[r²SCAN+rVV10] glassy (Sc₀.₅Y₀.₅)₂O₃ (remark: a learned potential made the glass): harmonic heat capacity (500 K) = 0.623 J/(g K), harmonic heat capacity (600 K) = 0.641 J/(g K)